r²SCAN+U+rVV10 and HSE06 run on NiCo5O12 (space group P-1) finished: static dielectric constant ε0 = 11.8
DFT (r2SCAN) run on TiIn2O5 (space group Pnma) finished: coefficient of thermal expansion (CTE) in the a direction at 300 K = 6.4 ppm/°C, axial thermal expansivity (1/b)(db/dT) at 300 K = 4.5 ppm/°C, αc(300 K) = 8.5 ppm/°C
r²SCAN+rVV10 and r²SCAN run on LiAsF6·3H2O (space group P63mc) finished: centre of the most intense infrared absorption band = 428 cm⁻¹, absolute infrared intensity of the most intense band = 1145 km/mol, total IR intensity = 6084 km/mol, max. polar LO freq. = 3809 cm⁻¹
r²SCAN+U run on BiMn2O6P (space group Pnma), evaluated at temperature T = 300 K finished: wavenumber below which modes carry 50% of the heat in a polycrystal with 100 nm grains = 59 cm⁻¹, wavenumber below which modes carry 90% of the heat in a polycrystal with 100 nm grains = 376 cm⁻¹